compound  system  functional  remark  result
freestanding (001)-oriented monoclinic HfO₂ (P21/c) thin film with a thickness of 8 cation layers  in-plane lattice constants optimized, areas taken before relaxation, unpassivated  one-shot HSE06 on r2SCAN+rVV10 orbitals and geometries  not checked against measurements; the k-mesh can miss a band edge  ionisation energy (mean of both faces) 8.51 eV; electron affinity (mean of both faces) 2.82 eV; theoretical band gap (counting any surface states) 5.69 eV
the gas-phase reaction CH2CHCHCCCH2 → CH2CHCCCCH + H2  -  ωB97M-V//PBE0-D3(BJ)  not checked against measurements  reaction enthalpy at 298 K 148.6 kJ/mol
5-layer stack of MoS2 in AbA BcB CbC BaB AbA stacking  stacking order: bottom → top, anions: uppercase  r2SCAN+rVV10  -  lattice constant (fixed at the lone layer's) 3.171 Å
SiO₂-covered 4H-SiC(112̄0)  added C atom (bonded to 1 C at 1.47 Å and 3 Si at 1.70 to 2.06 Å; 6.5 Å into the 4H-SiC from the interface) at interstitial C (charge -2; 6.5 Å into the 4H-SiC from the interface) in a stack  HSE06 ΔSCF  atoms' shifts narrowly missed their lab check; one small model of the interface  core-level C 1s binding-energy shift (relative to the mean line inside the 4H-SiC without the defect) -2.76 eV